DFT results

We ran DFT (r2SCAN) on GeSi10C5 in No. 156 (P = 12 GPa) and found that its atomic volume is 11.8 A^3/atom.